First-principles data

We ran DFT-PBE on AgSbTi2O6 in R3 (under biaxial strain of -0.75% in the (0001) plane) and found that its strain component in the direction normal to (0001) is 0.676 %.

We ran DFT-PBEsol on rhombohedral germanium(II) telluride (under biaxial strain of -2% in the (0001) plane) and found that its strain component in the direction normal to (0001) is 1.901 %.

When TlSbPBr in R3m (under biaxial strain of -0.8% in the (0001) plane) is calculated with DFT-PBEsol, the strain component in the direction normal to (0001) is 1.044 %.

When TiTaN2 in P3m1 (under biaxial strain of +0.8% in the (0001) plane) is calculated with DFT-r2SCAN, the strain component in the direction normal to (0001) is -0.792 %.

When Hf5AlSiC3 in R3m (-1% biaxial strain in the (0001) plane) is calculated with DFT-PBEsol, the strain component in the direction normal to (0001) is 0.619 %.

We ran rev-vdW-DF2 on PtMoTe4 in P-6m2 (-2% biaxial strain in the (0001) plane) and found that its strain component in the direction normal to (0001) is 2.624 %.

We ran DFT-PBEsol on LaPt5 in P6/mmm (under biaxial strain of -1.5% in the (0001) plane) and found that its strain component in the direction normal to (0001) is 1.041 %.

When InGaAlP3 in P3m1 (-1% biaxial strain in the (0001) plane) is calculated with DFT-PBEsol, the strain component in the direction normal to (0001) is 0.547 %.

We ran DFT-PBE on Co2AgCu2 in R-3m (under biaxial strain of +1.2% in the (0001) plane) and found that its strain component in the direction normal to (0001) is -0.810 %.

We ran DFT-r2SCAN on hexagonal cupric selenide (under biaxial strain of +0.75% in the (0001) plane) and found that its strain component in the direction normal to (0001) is -0.291 %.

When WMoTe4 in P-6m2 (under biaxial strain of -1.5% in the (0001) plane) is calculated with rev-vdW-DF2, the strain component in the direction normal to (0001) is 0.760 %.

When InGa3AlP5 in R3m (+2.25% biaxial strain in the (0001) plane) is calculated with DFT-r2SCAN, the strain component in the direction normal to (0001) is -1.008 %.

We ran DFT-PBEsol on InGaNSb in P3m1 (under biaxial strain of -3% in the (0001) plane) and found that its strain component in the direction normal to (0001) is 2.765 %.

We ran PBE+D3(BJ) on 2H-tungsten(IV) selenide (under biaxial strain of +1% in the (0001) plane) and found that its strain component in the direction normal to (0001) is -0.379 %.

We ran DFT-PBE on ZnSnO3 (zinc tin trioxide) in R3c (under biaxial strain of +1% in the (0001) plane) and found that its strain component in the direction normal to (0001) is -0.894 %.

We ran DFT-PBEsol on LaGa2 in P6/mmm (under biaxial strain of +0.75% in the (0001) plane) and found that its strain component in the direction normal to (0001) is -0.583 %.